First-principles data

## Ga2S3 (space group Imm2), holes
r2SCAN + spin-orbit coupling results
thermopower S with 1e+18 carriers/cm³ at 900 K: 722 uV/K
thermopower S with 1e+19 carriers/cm³ at 900 K: 524 uV/K
thermopower S with 1e+20 carriers/cm³ at 900 K: 327 uV/K
thermopower S with 1e+21 carriers/cm³ at 900 K: 139 uV/K

## Sr5Sb3F (space group I4/mcm), electrons
HSE06 + spin-orbit coupling results
thermopower S with 1e+18 carriers/cm³ at 900 K: -614 uV/K
thermopower S with 1e+19 carriers/cm³ at 900 K: -457 uV/K
thermopower S with 1e+20 carriers/cm³ at 900 K: -264 uV/K
thermopower S with 1e+21 carriers/cm³ at 900 K: -91 uV/K

## P5Tl (space group Pmc21), holes
r2SCAN + spin-orbit coupling results
remark: The undoped crystal's own electrons and holes change the coefficient by 10 μV/K or more up to 10¹⁸ per cm³ at 900 K, and the second set's often at heavier doping and lower temperature too. Those values hang on the gap, and on giving electrons and holes the same relaxation time. r2SCAN usually makes a gap too narrow. HSE06 gives these bands a gap of 1.67 eV
thermopower S with 1e+18 carriers/cm³ at 900 K: 744 uV/K
thermopower S with 1e+19 carriers/cm³ at 900 K: 571 uV/K
thermopower S with 1e+20 carriers/cm³ at 900 K: 373 uV/K
thermopower S with 1e+21 carriers/cm³ at 900 K: 180 uV/K

## CuSeSrTe2Y (space group Cmcm), holes
HSE06 + spin-orbit coupling results
thermopower S with 1e+18 carriers/cm³ at 900 K: 598 uV/K
thermopower S with 1e+19 carriers/cm³ at 900 K: 406 uV/K
thermopower S with 1e+20 carriers/cm³ at 900 K: 224 uV/K
thermopower S with 1e+21 carriers/cm³ at 900 K: 79 uV/K

## GeIn4S4 (space group Pa-3), electrons
r2SCAN + spin-orbit coupling results
thermopower S with 1e+18 carriers/cm³ at 900 K: -414 uV/K
thermopower S with 1e+19 carriers/cm³ at 900 K: -224 uV/K
thermopower S with 1e+20 carriers/cm³ at 900 K: -81 uV/K

## BiO5SrV (space group P-1), electrons
HSE06 + spin-orbit coupling results
thermopower S with 1e+18 carriers/cm³ at 900 K: -764 uV/K
thermopower S with 1e+19 carriers/cm³ at 900 K: -566 uV/K
thermopower S with 1e+20 carriers/cm³ at 900 K: -367 uV/K
thermopower S with 1e+21 carriers/cm³ at 900 K: -166 uV/K

## Zn3O(SO4)2 (space group P21/m), holes
r2SCAN + spin-orbit coupling results
thermopower S with 1e+18 carriers/cm³ at 900 K: 742 uV/K
thermopower S with 1e+19 carriers/cm³ at 900 K: 544 uV/K
thermopower S with 1e+20 carriers/cm³ at 900 K: 346 uV/K
thermopower S with 1e+21 carriers/cm³ at 900 K: 154 uV/K

## perovskite NO2SrTa (space group I4/mcm), holes
r2SCAN + spin-orbit coupling results
remark: The undoped crystal's own electrons and holes change the coefficient by 10 μV/K or more up to 10¹⁸ per cm³ at 900 K, and the second set's often at heavier doping and lower temperature too. Those values hang on the gap, and on giving electrons and holes the same relaxation time. r2SCAN usually makes a gap too narrow. HSE06 gives these bands a gap of 1.94 eV
thermopower S with 1e+18 carriers/cm³ at 900 K: 654 uV/K
thermopower S with 1e+19 carriers/cm³ at 900 K: 477 uV/K
thermopower S with 1e+20 carriers/cm³ at 900 K: 287 uV/K
thermopower S with 1e+21 carriers/cm³ at 900 K: 126 uV/K

## cassiterite (O2Sn), electrons
r2SCAN + spin-orbit coupling results
thermopower S with 1e+18 carriers/cm³ at 900 K: -444 uV/K
thermopower S with 1e+19 carriers/cm³ at 900 K: -251 uV/K
thermopower S with 1e+20 carriers/cm³ at 900 K: -93 uV/K

## O7SnTiY2 (space group Imma), electrons
r2SCAN + spin-orbit coupling results
thermopower S with 1e+18 carriers/cm³ at 900 K: -780 uV/K
thermopower S with 1e+19 carriers/cm³ at 900 K: -582 uV/K
thermopower S with 1e+20 carriers/cm³ at 900 K: -385 uV/K
thermopower S with 1e+21 carriers/cm³ at 900 K: -202 uV/K

## C6H6CdINO3 (space group P-1), holes
HSE06 + spin-orbit coupling results
remark: The holes are so heavy that they may hop rather than move in bands, which the calculation assumes
thermopower S with 1e+18 carriers/cm³ at 900 K: 758 uV/K
thermopower S with 1e+19 carriers/cm³ at 900 K: 560 uV/K
thermopower S with 1e+20 carriers/cm³ at 900 K: 360 uV/K
thermopower S with 1e+21 carriers/cm³ at 900 K: 156 uV/K

## NaNdSe2 (space group R-3m), electrons
r2SCAN + spin-orbit coupling results
thermopower S with 1e+18 carriers/cm³ at 900 K: -668 uV/K
thermopower S with 1e+19 carriers/cm³ at 900 K: -470 uV/K
thermopower S with 1e+20 carriers/cm³ at 900 K: -276 uV/K
thermopower S with 1e+21 carriers/cm³ at 900 K: -112 uV/K

## As4CdMgSi2 (space group I-4), holes
r2SCAN + spin-orbit coupling results
thermopower S with 1e+18 carriers/cm³ at 900 K: 706 uV/K
thermopower S with 1e+19 carriers/cm³ at 900 K: 509 uV/K
thermopower S with 1e+20 carriers/cm³ at 900 K: 320 uV/K
thermopower S with 1e+21 carriers/cm³ at 900 K: 154 uV/K

## Ba3W2O9 (space group R-3c), electrons
r2SCAN + spin-orbit coupling results
remark: The electrons are so heavy that they may hop rather than move in bands, which the calculation assumes
thermopower S with 1e+18 carriers/cm³ at 900 K: -802 uV/K
thermopower S with 1e+19 carriers/cm³ at 900 K: -604 uV/K
thermopower S with 1e+20 carriers/cm³ at 900 K: -405 uV/K
thermopower S with 1e+21 carriers/cm³ at 900 K: -205 uV/K

## double perovskite La2O6PtZn, electrons
HSE06 + spin-orbit coupling results
thermopower S with 1e+18 carriers/cm³ at 900 K: -734 uV/K
thermopower S with 1e+19 carriers/cm³ at 900 K: -536 uV/K
thermopower S with 1e+20 carriers/cm³ at 900 K: -339 uV/K
thermopower S with 1e+21 carriers/cm³ at 900 K: -152 uV/K

## C4H6ClLiO6 (space group P-1), electrons
r2SCAN + spin-orbit coupling results
remark: The electrons are so heavy that they may hop rather than move in bands, which the calculation assumes
thermopower S with 1e+18 carriers/cm³ at 900 K: -792 uV/K
thermopower S with 1e+19 carriers/cm³ at 900 K: -593 uV/K
thermopower S with 1e+20 carriers/cm³ at 900 K: -394 uV/K
thermopower S with 1e+21 carriers/cm³ at 900 K: -191 uV/K

## O2Zn (space group Pa-3), holes
r2SCAN + spin-orbit coupling results
thermopower S with 1e+18 carriers/cm³ at 900 K: 788 uV/K
thermopower S with 1e+19 carriers/cm³ at 900 K: 590 uV/K
thermopower S with 1e+20 carriers/cm³ at 900 K: 394 uV/K
thermopower S with 1e+21 carriers/cm³ at 900 K: 209 uV/K

## Ag6GeO8S (space group I41/amd), holes
r2SCAN + spin-orbit coupling results
remark: The undoped crystal's own electrons and holes change the coefficient by 10 μV/K or more up to 10²⁰ per cm³ at 300 K, up to 10²⁰ at 600 K and up to 10²¹ at 900 K, and the second set's often at heavier doping and lower temperature too. Those values, of which some even have their sign reversed, hang on the gap, and on giving electrons and holes the same relaxation time. r2SCAN usually makes a gap too narrow. HSE06 gives these bands a gap of 0.78 eV
thermopower S with 1e+18 carriers/cm³ at 900 K: -79 uV/K
thermopower S with 1e+19 carriers/cm³ at 900 K: -75 uV/K
thermopower S with 1e+20 carriers/cm³ at 900 K: -35 uV/K
thermopower S with 1e+21 carriers/cm³ at 900 K: 74 uV/K

## CdCN3H6I3 (space group Cc), holes
r2SCAN + spin-orbit coupling results
thermopower S with 1e+18 carriers/cm³ at 900 K: 729 uV/K
thermopower S with 1e+19 carriers/cm³ at 900 K: 530 uV/K
thermopower S with 1e+20 carriers/cm³ at 900 K: 332 uV/K
thermopower S with 1e+21 carriers/cm³ at 900 K: 134 uV/K

## Cs3BP2 (space group C2/c), holes
HSE06 + spin-orbit coupling results
thermopower S with 1e+18 carriers/cm³ at 900 K: 813 uV/K
thermopower S with 1e+19 carriers/cm³ at 900 K: 614 uV/K
thermopower S with 1e+20 carriers/cm³ at 900 K: 416 uV/K
thermopower S with 1e+21 carriers/cm³ at 900 K: 218 uV/K

## AsF3GaH2O4Rb (space group C2/c), holes
r2SCAN + spin-orbit coupling results
remark: The holes are so heavy that they may hop rather than move in bands, which the calculation assumes
thermopower S with 1e+18 carriers/cm³ at 900 K: 858 uV/K
thermopower S with 1e+19 carriers/cm³ at 900 K: 660 uV/K
thermopower S with 1e+20 carriers/cm³ at 900 K: 461 uV/K
thermopower S with 1e+21 carriers/cm³ at 900 K: 262 uV/K

## Cd2SeTe2Zn (space group Cmc21), electrons
r2SCAN + spin-orbit coupling results
thermopower S with 1e+18 carriers/cm³ at 900 K: -355 uV/K
thermopower S with 1e+19 carriers/cm³ at 900 K: -174 uV/K

## gray As, holes
r2SCAN + spin-orbit coupling results
remark: The undoped crystal's own electrons and holes change the coefficient by 10 μV/K or more up to 10²⁰ per cm³ at 300 K, up to 10²¹ at 600 K and up to 10²¹ at 900 K, and the second set's often at heavier doping and lower temperature too. Those values hang on the overlap, and on giving electrons and holes the same relaxation time. r2SCAN can close a real gap. HSE06 gives these bands no gap
thermopower S with 1e+18 carriers/cm³ at 900 K: 17 uV/K
thermopower S with 1e+19 carriers/cm³ at 900 K: 17 uV/K
thermopower S with 1e+20 carriers/cm³ at 900 K: 20 uV/K
thermopower S with 1e+21 carriers/cm³ at 900 K: 31 uV/K

## Ag9GaS6 (space group P1), electrons
HSE06 + spin-orbit coupling results
thermopower S with 1e+18 carriers/cm³ at 900 K: -395 uV/K
thermopower S with 1e+19 carriers/cm³ at 900 K: -216 uV/K
thermopower S with 1e+20 carriers/cm³ at 900 K: -79 uV/K